Simulation summary

optB88-vdW//rev-vdW-DF2 predicts that adsorbed SiH3N(CH3)2 on Si-terminated TaSi2(10-12) carrying 7.9 pre-adsorbed Br per nm² (simulation cell of 1.53 nm² in the surface plane) (remark: the same calculation in rev-vdW-DF2 missed its lab check on clean surfaces; the surface itself rearranges; an adsorbed state may be short-lived; it may split as it lands; the layer has a lower arrangement that the search missed; may include a further rebuilding of the surface) has a ΔE_ads (negative for stable adsorption) of -0.54 eV.
rev-vdW-DF2 gives CoCp(CO)2 adsorbed on bare TiN(100) (non-dissociative adsorption, θ = 0.86 nm⁻²) (remark: the same calculation in r2SCAN+rVV10 missed its lab check; partly dissociated, with a bond stretched by over 18%) a binding energy to the surface (negative if bound) of -1.88 eV.